DFT results

a-In-Ga-O (cation ratio In:Ga = 3:1), O atom (bonded to 2 In and 1 Ga; 3.18 Å from the defect) at interstitial H (charge +1; as a hydroxyl; nearest metals In at 2.4 Å, In at 2.6 Å, Ga at 2.8 Å, In at 2.8 Å and In at 3.0 Å); HSE06 on r2SCAN geometries (remark: such values missed their lab check; a learned potential made the glass; includes a lasting rearrangement of the glass); ¹⁷O QCC (C_Q) 4.36 MHz
amorphous In2O3, O atom (bonded to 4 In; 3.04 Å from the defect) at an O vacancy holding one H (charge +1; as H on metal; the missing O was bonded to 4 In; nearest metals In at 1.9 Å, In at 2.2 Å, In at 2.2 Å, In at 2.7 Å and In at 3.4 Å); r2SCAN (remark: such values missed their lab check; a learned potential made the glass); ¹⁷O QCC (C_Q) -2.01 MHz; asymmetry parameter of the nuclear quadrupole interaction 0.84
amorphous In-Ga oxide (In:Ga = 1:5), O atom (bonded to 3 Ga; 3.07 Å from the defect) at interstitial H (charge -1; as a hydroxyl; nearest metals Ga at 2.3 Å, Ga at 2.7 Å, Ga at 2.7 Å, Ga at 2.7 Å and In at 2.8 Å); r2SCAN (remark: such values missed their lab check; a learned potential made the glass; metals trap two of the electrons, and in HSE06 such forms are almost never as stable as charge +1; includes a lasting rearrangement of the glass); ¹⁷O QCC (C_Q) 5.35 MHz; asymmetry parameter of the nuclear quadrupole interaction 0.81
amorphous indium gallium zinc oxide with an atomic ratio of In:Ga:Zn = 1:3:6, O atom (bonded to 2 In and 2 Zn at 1.95 to 2.27 Å), defect-free, melt-quenched sample 6; r2SCAN with semicore states (remark: such values missed their lab check; a learned potential made the glass); ¹⁷O QCC (C_Q) -2.51 MHz
amorphous Ga-Zn oxide (Ga:Zn = 1:2), O atom (bonded to 3 Zn; 2.78 Å from the defect) at interstitial H (charge +1; as a hydroxyl; nearest metals Zn at 2.4 Å, Zn at 2.4 Å, Zn at 2.4 Å, Ga at 2.6 Å and Zn at 2.8 Å); HSE06 on r2SCAN geometries (remark: such values missed their lab check; a learned potential made the glass; includes a lasting rearrangement of the glass); ¹⁷O QCC (C_Q) 3.96 MHz
a-In-Zn-O (cation ratio In:Zn = 2:1), O atom (bonded to 2 In and 2 Zn; 3.08 Å from the defect) at an O vacancy holding one H (charge -1; as H on metal; the missing O was bonded to 3 In and 1 Zn; nearest metals In at 1.8 Å, In at 2.3 Å, Zn at 2.7 Å, In at 3.7 Å and In at 3.8 Å); r2SCAN (remark: such values missed their lab check; a learned potential made the glass; it may ionize in a larger cell; metals trap two of the electrons, and in HSE06 such forms are almost never as stable as charge +1); ¹⁷O QCC (C_Q) 3.67 MHz; asymmetry parameter of the nuclear quadrupole interaction 0.32
amorphous indium gallium zinc oxide with an atomic ratio of In:Ga:Zn = 1:4:1, O atom (bonded to 3 Ga at 1.82 to 2.01 Å), defect-free, melt-quenched sample 7; LAK on r2SCAN geometries (remark: such values missed their lab check; a learned potential made the glass); ¹⁷O QCC (C_Q) 4.68 MHz
amorphous InGaZnO₄ quenched at 3 K/ps, O atom (bonded to 2 In, 1 Ga and 1 Zn; 3.41 Å from the defect) at interstitial H (charge +1; as a hydroxyl; nearest metals Ga at 2.4 Å, Zn at 2.5 Å, In at 2.6 Å, In at 3.1 Å and Zn at 3.1 Å); HSE06 on r2SCAN geometries (remark: such values missed their lab check; a learned potential made the glass); ¹⁷O QCC (C_Q) 1.60 MHz
amorphous In-Zn oxide (In:Zn = 1:2), O atom (bonded to 2 In and 2 Zn; 2.87 Å from the defect) at an O vacancy (charge 0; the missing O was bonded to 1 In and 3 Zn; nearest metals Zn at 1.7 Å, In at 2.4 Å, Zn at 2.4 Å, Zn at 2.7 Å and Zn at 3.0 Å); HSE06 on r2SCAN geometries (remark: such values missed their lab check; a learned potential made the glass); ¹⁷O QCC (C_Q) -1.77 MHz
a-In-Zn-O (cation ratio In:Zn = 1:1), O atom (bonded to 2 In and 2 Zn; 3.43 Å from the defect) at interstitial H (charge -1; as H on metal; nearest metals Zn at 1.7 Å, Zn at 1.7 Å, Zn at 2.1 Å, In at 3.4 Å and Zn at 3.5 Å); r2SCAN (remark: such values missed their lab check; a learned potential made the glass; usually not the lowest form at this charge; includes a lasting rearrangement of the glass); ¹⁷O QCC (C_Q) -2.56 MHz; asymmetry parameter of the nuclear quadrupole interaction 0.47
amorphous In-Ga-Zn oxide (In:Ga:Zn = 3:2:1), O atom (bonded to 1 In and 2 Ga at 1.81 to 2.34 Å), defect-free, quenched sample 8; LAK on r2SCAN geometries (remark: such values missed their lab check; a learned potential made the glass); ¹⁷O QCC (C_Q) 4.91 MHz
a-Ga-Zn-O (cation ratio Ga:Zn = 1:5), O atom (bonded to 4 Zn; 3.04 Å from the defect) at interstitial H (charge -1; as a hydroxyl; nearest metals Zn at 2.4 Å, Zn at 2.4 Å, Zn at 2.5 Å, Ga at 2.6 Å and Zn at 2.8 Å); r2SCAN (remark: such values missed their lab check; a learned potential made the glass; metals trap two of the electrons, and in HSE06 such forms are almost never as stable as charge +1); ¹⁷O QCC (C_Q) 0.95 MHz; asymmetry parameter of the nuclear quadrupole interaction 0.54